| compound | space group | system | method | result |
|---|---|---|---|---|
| gold aluminum oxide (AuAlO₂) | I-42d | lattice fixed to that of AgAlO₂ | r2SCAN meta-GGA | mean nearest-neighbour (NN) spacing 1.917 Å; average nearest-neighbor distance at the 4-coordinate Au site 2.417 Å |
| FeCo4Pt | P6/mmm | +1.5% shear strain between [0001] and [11-20] | r2SCAN meta-GGA | mean nearest-neighbour (NN) spacing 2.399 Å; d_min(Fe–first shell) 2.525 Å; longest Fe bond length in the first coordination shell 2.643 Å |
| strontium lead tin oxide (SrPbSn₂O₆) | I-42m | +3% (100) biaxial strain, out-of-plane dimension fixed | HSE06 hybrid DFT | mean nearest-neighbour (NN) spacing 2.204 Å; d_min(Sn–first shell) 2.073 Å; longest Sn bond length in the first coordination shell 2.121 Å |
| TiGeO₄ | I-4m2 | lattice fixed to that of TiVO₄ | r2SCAN meta-GGA | mean nearest-neighbour (NN) spacing 1.897 Å; average nearest-neighbor distance at the 6-coordinate Ge site 1.899 Å |
| Pb2MgZnSe4 | Pmmm | on the lattice of Pb2CdZnSe4 | r2SCAN meta-GGA | mean nearest-neighbour (NN) spacing 2.926 Å; average nearest-neighbor distance at the 6-coordinate Mg site 2.956 Å |
| C₈H₆N₂O₂Se₄ | P-1 | lattice fixed to that of C₈H₆N₂O₂S₄ | r2SCAN+D3(BJ) | mean nearest-neighbour (NN) spacing 1.318 Å; Se-site bond distance averaged over the first neighbor shell 1.844 Å |
| BaAs2O6 | C2/c | +1.5% uniaxial strain along [001], other dimensions held | HSE06 hybrid DFT | mean nearest-neighbour (NN) spacing 1.849 Å; d_min(O–first shell) 1.653 Å; longest O bond length in the first coordination shell 1.886 Å |
| niobium tantalum vanadium germanide (Nb₂TaVGe₂) | Immm | lattice fixed to that of Hf₂TaVGe₂ | r2SCAN meta-GGA | mean nearest-neighbour (NN) spacing 2.695 Å; average nearest-neighbor distance at the 5-coordinate Nb site 2.738 Å |
| wurtzite-stannite ZnCu₂GeSe₄ | - | +1.6% (100) biaxial strain, out-of-plane dimension fixed | r2SCAN meta-GGA | mean nearest-neighbour (NN) spacing 2.425 Å; d_min(Cu–first shell) 2.420 Å; longest Cu bond length in the first coordination shell 2.450 Å |
| Ba3SrNi4O8 | Imm2 | +1% uniaxial strain along [001], other dimensions held | r2SCAN meta-GGA | mean nearest-neighbour (NN) spacing 2.079 Å; d_min(O–first shell) 1.877 Å; longest O bond length in the first coordination shell 1.890 Å |
| MnPd₅Bi intermetallic | P4/mmm | two-up, one-down spin sequence | DFT (PBEsol) | mean nearest-neighbour (NN) spacing 2.725 Å |
| Hg₃Cd₃Se₅Te | C2/m | lattice fixed to that of Zn₃Hg₃Se₅Te | r2SCAN meta-GGA | mean nearest-neighbour (NN) spacing 2.772 Å; average nearest-neighbor distance at the 6-coordinate Cd site 2.846 Å |